First-principles data

adsorbate-free Mo(110), surface Mo atom (bonded to H and 10 Mo, and to C of the adsorbate; 0.1 Å above the adsorbate-free surface's top heavy atom; one of 2 alike) beside reacted C2H4 (split into C2H2 (on Mo) and 2 × H (on Mo)), surface concentration Γ = 0.89 nm⁻² | PBEsol ΔSCF on r2SCAN+rVV10 geometries (remark: other products may be lower) | EB(Mo 3d5/2) (EF = 0, calibrated to one experimental line) 227.94 eV | Mo 3d5/2 relative binding energy (substrate line set to zero) 0.04 eV